{"compound": "Rh1 Ru5", "space_group": "P-6m2, hexagonal", "system": "(11-20) surface plane, 4.0 Å film", "method": "r²SCAN", "E_vac − EF [eV]": 4.43}
{"compound": "Al2 Co5 Ti3", "space_group": "P4/mmm, tetragonal", "method": "GGA-PBEsol", "transverse sound velocity vt of the polycrystalline aggregate [km/s]": 3.440, "θD^el [K]": 497.8}
{"compound": "HgZnSeTe", "space_group": "Pmn21", "system": "(100) surface, 4.3 Å film", "method": "GGA-PBEsol", "surface energy [J/m^2]": 0.19}
{"compound": "Be2 Mg1 S5 Zn2", "space_group": "R3m, rhombohedral", "system": "(11-20) surface plane, 3.7 Å film", "method": "SevenNet-l3i5 (machine-learned potential)", "surface energy [J/m^2]": 0.28}
{"compound": "TaAu", "system": "(101) film, about 8 Å thick ({221} on the underlying cubic axes), with Hg for the outermost Au", "method": "HSE06", "computed energy band gap [eV]": 0.00}
{"compound": "Mo1 Rh1 Ru1 W1", "space_group": "Pmmm, orthorhombic", "system": "neutral point defect Ru_W, 32-atom cell, from the pure elements", "method": "GGA-PBEsol", "defect formation energy [eV]": 0.14}
{"compound": "Ca1 Cu1 In1", "space_group": "P31m, trigonal", "system": "neutral point defect V_Cu (next to 3 Ca and 6 In), 27-atom cell, from the pure elements", "method": "optB88-vdW", "remark": "doubtful: it includes the strain energy of another functional's geometry", "defect formation energy [eV]": 0.40}
{"compound": "rhombohedral double perovskite Ba2BiTaO6", "system": "point defect Mo_Bi, 1 in 4", "method": "GGA-PBEsol", "energy of substitution [eV]": -0.60}
{"compound": "Al1 Cu2 In1 Te4", "space_group": "I-42m, tetragonal", "method": "LDA", "remark": "doubtful", "conduction-band effective mass [mₑ]": 0.05}
{"compound": "C1 Fe1 In1 Ni2", "space_group": "P4/mmm, tetragonal", "system": "neutral point defect V_In, 30-atom cell", "method": "LDA", "remark": "not the ground state", "average DOS within approximately ±0.4 eV of the Fermi level [states/eV per atom]": 0.861, "DOS spin polarization near EF [%]": -20.06, "total magnetic moment per cell [μ_B]": 10.21, "largest atomic spin magnetic moment [μ_B]": 2.153}
{"compound": "Mg2 Mn1 Pd3", "space_group": "P-3m1, trigonal", "method": "GGA-PBEsol", "remark": "not the ground state", "cell volume per atom [A^3/atom]": 15.1}
{"compound": "Ga2 Ni1 Rh3", "space_group": "P4/mmm, tetragonal", "system": "(110) surface plane, 4.2 Å film", "method": "GGA-PBEsol", "DOS spin polarization near EF [%]": -12.94, "largest atomic spin magnetic moment [μ_B]": 0.587}
{"compound": "Ba4 Mg5 Y1", "space_group": "P4/mmm, tetragonal", "system": "(110) surface plane, 5.8 Å film", "method": "r²SCAN", "average DOS within approximately ±0.2 eV of the Fermi level [states/eV per atom]": 1.224}
{"compound": "P2 Ru2 Yb1", "space_group": "I4/mmm, tetragonal", "system": "neutral point defect Ru_P, 25-atom cell, from the pure elements", "method": "SevenNet-l3i5 (machine-learned potential)", "defect formation energy [eV]": 2.84}
{"compound": "Ag1 Al3 Ba1", "space_group": "I4mm, tetragonal", "system": "neutral point defect V_Al (4-fold site), 25-atom cell, from the pure elements", "method": "SevenNet-0 (machine-learned potential)", "defect formation energy [eV]": 0.86}
{"compound": "Ni2 Sc1 Zr1", "space_group": "Fm-3m, cubic", "system": "neutral point defect V_Sc, 32-atom cell, from the pure elements", "method": "GGA-PBEsol", "remark": "doubtful", "defect formation energy [eV]": 2.43}
{"compound": "Fe5WSi4", "space_group": "P4/mmm", "system": "(110) surface, 7.7 Å film", "method": "r²SCAN", "E_vac − EF [eV]": 4.83}
{"compound": "Cl1 Eu2 H3", "space_group": "P-3m1, trigonal", "system": "point defect I_Cl, 1 in 4", "method": "PBEsol+SOC", "remark": "doubtful", "total magnetic moment per cell [μ_B]": 55.69, "largest atomic spin magnetic moment [μ_B]": 6.593, "largest magnitude of the atomic orbital moment μL [μ_B]": 0.125}
{"compound": "As2 Ta1", "space_group": "C2/m, monoclinic", "system": "(010) surface plane, 5.1 Å film", "method": "r²SCAN", "surface energy [J/m^2]": 1.84}
{"compound": "Au1 Cl6 Cs2 Cu1", "space_group": "I4/mmm, tetragonal", "method": "r²SCAN", "cell volume per atom [A^3/atom]": 28.3}
{"compound": "Ru2 V3", "space_group": "P4/mmm, tetragonal", "system": "(110) surface plane, 4.2 Å film", "method": "GGA-PBEsol", "average DOS within approximately ±0.2 eV of the Fermi level [states/eV per atom]": 1.375}
{"compound": "PtSnTe", "space_group": "Pca21", "system": "neutral Sn vacancy, 24-atom cell, from the pure elements", "method": "r²SCAN", "defect formation energy [eV]": 3.15}
{"compound": "Cu1 Fe1 Pd3", "space_group": "Cmcm, orthorhombic", "system": "(001) surface plane, 3.9 Å film", "method": "PBEsol+SOC", "E_vac − EF [eV]": 5.00}
{"compound": "Al4 Ni3 Pt1", "space_group": "I4/mmm, tetragonal", "system": "neutral point defect Al_Pt, 32-atom cell", "method": "SG4", "average DOS within approximately ±0.4 eV of the Fermi level [states/eV per atom]": 0.372}